Computed values

reaction MoO2(acac)2* → MoO2(CH3C(O)CC(CH3)O)(acac)* + H* on Mo(110), acac: acetylacetonate; r²SCAN+rVV10//rev-vdW-DF2 (remark: the same calculation in rev-vdW-DF2 missed its lab check); activation barrier relative to the adsorbed reactant: 0.68 eV; transition-state energy referenced to the vapor-phase reactant: -5.99 eV
gas-phase dissociative electron attachment e⁻ + acnac → CH3C(O)CHC(CH3)NCH2 + H⁻, parent molecule: the neutral radical of the 4-methylamino-3-penten-2-onato ligand; B2GP-PLYP-D3(BJ)//ωB97X-D3(BJ) (remark: not checked against measurements); thermodynamic energy threshold E$_{thr}$ at 0 K: 1.26 eV
HfO$_{2}$ in the centrosymmetric, antipolar orthorhombic Pbca structure, ε$_{xx}$ = ε$_{yy}$ = 0% referred to the polar phase's (111) plane, this phase's own lowest-energy orientation; DFT (PBEsol) (remark: not checked against measurements); energy difference from the polar Pca2_1 film, E − E$_{film}$(Pca2_1): -16.1 meV per formula unit
amorphous Si3N4 with 4.3 NH2 and 4.3 NH per nm², carrying the product of Ru(tmm)(CO)3 → Ru(tmm)(CO)2* + CO, reaction Ru(tmm)(CO)2* + H2 → RuH(CO)2(tmm·H)* (and then RuC6H8O2 leaves to the gas), 1.16 nm² cell; HSE06-D3(BJ)//r²SCAN+rVV10 (remark: not checked against measurements; its edge-sharing tetrahedra may be unusually reactive; one patch of a glass that a learned potential made; the slab has a lower form); E$_{a}$ from the adsorbed state: 1.06 eV; transition-state energy relative to the separated reactants: 0.95 eV; reaction energy from the separated reactants to the adsorbed products, with the surface annealed: -0.28 eV; overall energy change from isolated reactants to isolated products (with annealing of the surface): 0.43 eV; desorption energy of the gaseous by-product: 0.71 eV
reaction Rh(acac)(CO)2* → Rh(acac)(CO)* + CO* on Rh(111) precovered with 10.2 O per nm², 1.57 nm² cell, acac: acetylacetonate; harmonic transition-state theory on RPBE//rev-vdW-DF2 (remark: any barrier to entering the layer is left out; DFT didn't follow the whole path; may be too fast, as any rise to the separated fragments isn't counted); log10 of the reactive sticking coefficient at 300 °C, neglecting site blocking by the layer: -17.6
gas-phase electron-impact dissociative ionization SiBrI + e⁻ → Br⁺ + SiI + 2e⁻; B2GP-PLYP-D3(BJ)//ωB97X-D3(BJ) (remark: not checked against measurements); thermodynamic energy threshold E$_{thr}$ at 0 K: 15.24 eV
a 3-layer stack of WS2 in AbA CaC AbA stacking, sites lettered from the bottom, anions in capitals; DFT-LDA (remark: not checked against measurements; the LDA lacks long-range dispersion); interlayer binding energy E$_{b}$ per interface: 12.11 meV/Å^2
unimolecular decomposition of AlH$_{2}$(SiH$_{3}$)(g) to AlH(SiH$_{3}$)(g) and H(g); PBE0-D3(BJ)//ωB97X-D3(BJ) (remark: not checked against measurements); ΔE$_{diss}$(0 K): 3.29 eV
gaseous c-C3F6O, name: hexafluoropropylene oxide; ωB97X-D3(BJ); Hirshfeld q$_{min}$(F): -0.07 e; Hirshfeld charge of the most positive fluorine atom: -0.05 e; Hirshfeld q$_{min}$(C): 0.07 e; Hirshfeld charge of the most positive carbon atom: 0.21 e; Hirshfeld charge of the oxygen atom: -0.14 e
amorphous In-Zn-O with In:Zn = 1:3, Zn atom (neighbours O at 1.97, 2.02, 2.03 and 2.03 Å; nearest metal Zn at 2.69 Å; 5.11 Å from the defect) at an O vacancy (charge +1; the missing O was bonded to 1 In and 3 Zn; nearest metals Zn at 1.9 Å, Zn at 2.0 Å, Zn at 2.1 Å, In at 2.2 Å and Zn at 3.1 Å); r2SCAN meta-GGA (remark: a learned potential made the glass; it may ionize in a larger cell; this form is never the stable one in HSE06); l = 0 component of the spin population in the atom's PAW augmentation sphere: 0.002 electrons; p-orbital spin population in the atom's PAW sphere: 0.002 electrons; d-projected spin population within the atomic PAW sphere: 0.001 electrons
Ru(0001) (clean surface), reaction Ru(EtCp)(NC4H4) → C11H12NRu* + H* (by C-H scission; Ru(EtCp)(NC4H4) = (ethylcyclopentadienyl)(pyrrolyl)ruthenium), 1.01 nm² supercell; optB88-vdW//r²SCAN+rVV10 (remark: r2SCAN+rVV10 missed its lab check on barriers; crowded by its periodic images; the adsorbed molecule has a nearly broken bond); E$_{a}$ from the adsorbed state: 0.95 eV
zinc-blende ZnSe [F$\bar{4}$3m], complex formed by hydrogen at an interstitial site and nitrogen at the selenium position, charge 0, C3v symmetry, local vibrational mode: the 2nd highest of 4, a bend or wag of H across its bond to N, 2-fold degenerate; HSE06 at r²SCAN's lattice; harmonic wavenumber for a supercell of 64 lattice sites with single-k-point sampling: 846 cm⁻¹
gaseous In(NMe2)2⁺, singlet, cation of: bis(dimethylamido)indium; B2GP-PLYP-D3(BJ)//ωB97X-D3(BJ) (remark: a ground state's spin is unsure); singlet-to-triplet electronic energy change: 0.23 eV
MoO$_{2}$(NH$_{2}$)Cl$_{2}$(ad) → MoO$_{2}$(HCl)(NH)Cl(ad) step on the Mo/N termination of β-Mo$_{2}$N(001); optB88-vdW//rev-vdW-DF2 (remark: this method puts whole depositions too far uphill); reaction energy with each species adsorbed separately: 1.37 eV
bare (100) face of TiN, reaction [C2H5O]* + MoF6 → F* + [C2H5O]MoF5 at a full inhibitor layer of ethanol (bound by EtOH → C2H5O* + ½ H2; 6.7 per nm²), 1.78 nm² supercell; r²SCAN+rVV10 (remark: not checked against measurements; from a constrained structure, not a true saddle; its electronic state is in doubt; the adsorbed precursor is ionized, so this holds only at about one per cell); E$_{a}$ from the adsorbed state: 0.94 eV
Mo-site Al in free-standing 2H-MoS$_{2}$ single layer; r²SCAN+rVV10; lowest-energy charge state for a mid-gap Fermi level: 0.00 e